First-principles data

crystal  symmetry  functional  result
intermetallic W2FeIr9  P4/mmm, tetragonal  DFT (r2SCAN)  bulk modulus B0 345 GPa
strontium scandium platinum germanide Sr2ScPt3Ge4  P-4m2, tetragonal  DFT (r2SCAN)  Sc NQCC (absolute value) 4.82 MHz; highest Sc NQR frequency 1.03 MHz